Task: estimate the transition-state theory on optB88-vdW//r2SCAN+rVV10 (no better than guessing on published processes) result for the initial uptake of tetrakis(tert-butoxo)hafnium with no inhibitor on bare Pt(111) versus amorphous HfO2 with 6.7 OH per nm² (precursor at 10 Pa) (remark: r2SCAN+rVV10 missed its lab check on sticking probabilities; first steps on ideal surfaces, not a film's selectivity; one patch of a glass that a learned potential made; this approach missed its lab check on selectivity; uptake on Pt(111) may be too high).
Answer: log10 of the uptake rate on Pt(111) over that on HfO2 (150 °C) 0.0, log10 of the uptake rate on Pt(111) over that on HfO2 (250 °C) 0.0 and log10 of the uptake rate on Pt(111) over that on HfO2 (350 °C) 0.0